Calculated properties

[PBEsol] Ta4CoW5 [P4/mmm] (remark: without LO-TO splitting): ω_max(Γ) = 223 1/cm